When Cs₂₄Pr₈BiSb₁₅O₄₈ [P3m1] is calculated with r²SCAN, the ρ is 5.26 g/cm^3 and the E_hull (compound itself excluded from the hull) is -1 meV/atom. We ran r²SCAN on a dilute Br solute in HfNb3C4 [Pm-3m] and found that its E_sol(Br_C) is 2.79 eV, its ΔH_sol(Br on C site) at saturation is 4.23 eV and its volume change per Br atom substituting for C is 17.9 Å³. When La₈Hf₁₅Ir₁₆Cu [P4̄m2] is calculated with GGA-PBEsol, the shear modulus G is 27 GPa and the Young modulus is 77 GPa. We ran r2SCAN+rVV10 on RhSb3 [Im-3] and found that its magnetic moment per atom is 0.00 μB per atom. When CaSnTeO6 [P312] is calculated with r²SCAN, the surface V_O formation energy is 2.54 eV. We ran r²SCAN on ZnIn₂As₂Se [Imm2] and found that its ρ is 5.44 g/cm^3, its E_hull (compound itself excluded from the hull) is 34 meV/atom and its cohesive energy (E_coh) is 2.93 eV atom⁻¹. When the Al_Si defect in Zn₂SiO₄-II is calculated with r2SCAN, against HSE06's band edges, the acceptor ionization energy ΔEA from the valence band edge is 1.63 eV and the energy separation between the deepest defect level and the nearest band edge is 1.63 eV. We ran band alignment (HSE06, as a correction to r2SCAN+rVV10) on the CsNdCdTe₃ (010) surface [Cmcm] and found that its height of the HSE06 conduction band edge above the water reduction level at pH 7 is 2.78 eV, its E(O₂/H₂O) − EV (HSE06, pH 7) is -2.02 eV and its lesser of the H₂ and O₂ evolution margins in neutral water at the lowest-energy facet with the HSE06 hybrid functional is -2.02 eV. We ran r²SCAN on SrTi2O5 [Pmmn] and found that its magnetic moment per atom is 0.00 μB per atom. When MgZrN2 [I41/amd] is calculated with r²SCAN, the Wulff shape elongation is 1, the ECS flatness is 1.01, the area fraction of the dominant facet family in the Wulff shape is 42 %, the average surface energy of the equilibrium crystal shape is 1.352 J m⁻², the E_form (5 nm NP) is -1.473 eV atom⁻¹ and the sphericity of the equilibrium crystal shape is 0.85. When YZrGa3 [Cmcm] is calculated with r²SCAN, the volume per atom is 20.1 Å^3/atom. We ran r2SCAN+rVV10 on the C₄S₆ (012) surface [P2₁/c] and found that its surface energy per unit area is 0.22 J m⁻². We ran r2SCAN+rVV10 on SnV2O7 [Pa-3] and found that its E_f is -2.31 eV atom⁻¹. We ran HSE on SrCaAl₂Si₂N₆ [P1] and found that its calculated band gap is 4.64 eV. When monoclinic AlNbO₄ [C2/m] (ion: O, by: vacancy, directions: 3) is calculated with a search for hops corrected in HSE06 (with a learned potential, which alone relaxed some or all structures) (remark: here with no correction for the supercell's size), the activation energy for oxygen migration in all three dimensions by the vacancy mechanism, calculated with HSE06 is 2.00 eV. When SmPtAs [P6₃/mmc] is calculated with r²SCAN, the volume per atom is 21.0 Å^3/atom. We ran r²SCAN on Na3ZrTaSi3O12 [Cc] and found that its calculated minimum direct band gap is 4.41 eV. We ran HSE on Zn₂InSbO₆ [R3] and found that its calculated band gap is 3.15 eV. We ran r²SCAN on Hf₁₈BC₁₂O₅ [Cm] (spin polarisation off) and found that its volume per atom is 12.4 Å^3/atom. We ran r²SCAN on the (0001) surface of SnAsTe3 [R3m] and found that its surface energy per unit area is 0.06 J m⁻². When ordered Ga₀.₂Al₀.₈Sb [R3m] is calculated with HSE06 with spin-orbit coupling, the calculated band gap is 1.14 eV. In experiments on Ga0.2Al0.8Sb (alloy, F-43m), the band gap is 1.49 eV (300 K, cast ingot, p-type 8.6e17 to 2.8e18 cm-3, optical). We ran r2SCAN+rVV10 on Ca₈Mn₁₅NiSb₁₆ [Cm] and found that its shear modulus G is 23 GPa and its Young modulus is 61 GPa. When PrBi₇Ti₆O₂₄ [P1] is calculated with r²SCAN, the E_f is -2.46 eV atom⁻¹. When La₂WO₆ [Pmn2₁] is calculated with r²SCAN, the bulk modulus B is 129 GPa. When Dy₅InAl₂ [I4/mcm] is calculated with r²SCAN, the mean energy for a set of vacant lattice sites is 1.73 eV. We ran r²SCAN on Pb₂TeO₅ [C2/c] and found that its E_f is -1.25 eV atom⁻¹. We ran r²SCAN on EuMn₂B₆ [Immm] and found that its volume per atom is 9.4 Å^3/atom. When ZrV₃O₉ [Cc] is calculated with r2SCAN+U, the ρ is 2.92 g/cm^3 and the E_hull (compound itself excluded from the hull) is 50 meV/atom. When Ge₂Te₃ [P1] is calculated with r²SCAN, the ρ is 4.61 g/cm^3, the E_hull (compound itself excluded from the hull) is -13 meV/atom and the cohesive energy (E_coh) is 2.98 eV atom⁻¹. We ran r²SCAN on the v_N⁰ defect in Ba₂VN₃ [Cmce] and found that its vacancy-induced change in total magnetic moment is 0.00 μ_B. We ran r²SCAN on L10 FePd and found that its ρ is 9.84 g/cm^3, its E_hull (compound itself excluded from the hull) is 8 meV/atom, its cohesive energy (E_coh) is 4.50 eV atom⁻¹ and its DOS at the Fermi level is 0.61 per eV per atom. We ran r²SCAN on the (110) surface of Co2InGe [Fm-3m] and found that its surface energy per unit area is 0.88 J m⁻².